{"compound": "amorphous In-Ga-Zn-O (In:Ga:Zn = 1:4:1)", "system": "O atom (bonded to 1 In, 1 Ga and 1 Zn at 1.90 to 2.10 Å), defect-free, quenched sample 8", "method": "r²SCAN", "remark": "such values missed their lab check; a learned potential made the glass", "electric quadrupole coupling constant C_Q of the O-17 nucleus [MHz]": 5.27, "asymmetry parameter of the nuclear quadrupole interaction": 0.85}
{"compound": "a-In-Zn-O (cation ratio In:Zn = 5:1)", "system": "O atom (bonded to 2 In and 1 Zn; 2.84 Å from the defect) at interstitial H (charge +1; as a hydroxyl; nearest metals In at 2.6 Å, In at 2.6 Å, In at 2.6 Å, In at 2.8 Å and In at 3.4 Å)", "method": "r²SCAN", "remark": "such values missed their lab check; a learned potential made the glass", "electric quadrupole coupling constant C_Q of the O-17 nucleus [MHz]": 5.13, "asymmetry parameter of the nuclear quadrupole interaction": 0.40}
{"compound": "a-Ga-Zn-O (cation ratio Ga:Zn = 5:1)", "system": "O atom (bonded to 3 Ga; 3.00 Å from the defect) at an O vacancy (charge 0; the missing O was bonded to 3 Ga; nearest metals Ga at 1.5 Å, Ga at 1.6 Å, Ga at 2.2 Å, Ga at 3.1 Å and Zn at 3.5 Å)", "method": "HSE06 on r2SCAN geometries", "remark": "such values missed their lab check; a learned potential made the glass", "electric quadrupole coupling constant C_Q of the O-17 nucleus [MHz]": 4.07}
{"compound": "amorphous In-Ga-Zn-O (In:Ga:Zn = 10:1:1)", "system": "O atom (bonded to 4 In; 3.64 Å from the defect) at interstitial H (charge +1; as a hydroxyl; nearest metals In at 2.8 Å, Zn at 2.8 Å, In at 2.9 Å, Ga at 3.4 Å and In at 3.7 Å)", "method": "r²SCAN", "remark": "such values missed their lab check; a learned potential made the glass; includes a lasting rearrangement of the glass", "electric quadrupole coupling constant C_Q of the O-17 nucleus [MHz]": -1.59, "asymmetry parameter of the nuclear quadrupole interaction": 0.77}